1. SiH(NMe2)3 adsorbed on bare Ir(111), coverage 0.98 per nm², intact: r²SCAN+rVV10 (remark: at best metastable, as a reacted form is lower in r2SCAN+rVV10) min. d(H–Ir), adsorbate H to surface Ir 1.69 Å, largest Δr(Si–H) upon adsorption 0.162 Å, largest Δr(Si–N) upon adsorption -0.028 Å